{"formula": "F at the symmetric (10-12)[1-210] tilt GB in Ru (hcp)", "case": "substituting for Ru, 1.46 solute atoms per nm²", "xc": "DFT (r2SCAN)", "closest F-Ru approach [Å]": 2.14, "net Bader charge of the F solute atom [e]": -0.70, "change in grain boundary normal expansion with respect to the clean boundary [Å]": -0.04}